{"formula": "clean NiSi(010) surface (indexed in Pnma with b as the shortest axis)", "case": "F atom (bonded to Si of the surface; one of 2 alike) of reacted SF4 (split into F2S (on Ni) and 2 × F (on Si)), surface coverage 0.89 nm⁻²", "xc": "r²SCAN+rVV10", "remark": "the thin slab distorts; the surface is metastable, as it has a lower form; other products may be lower", "F–Si bond length to the surface [angstrom]": 1.60, "vertical position with respect to the top non-H surface atom prior to adsorption [angstrom]": 1.5}
{"formula": "amorphous HfO₂ bearing 6.7 OH groups per square nanometer", "case": "F atom (bonded to Si, and to Hf of the surface) of intact adsorbed SiMe3F, surface coverage 0.84 nm⁻²", "xc": "r²SCAN+rVV10", "remark": "one small patch, and a learned potential made the glass", "F-Si bond distance [angstrom]": 1.65, "F–Hf bond length to the surface [angstrom]": 2.36, "vertical position with respect to the top non-H surface atom prior to adsorption [angstrom]": -1.3}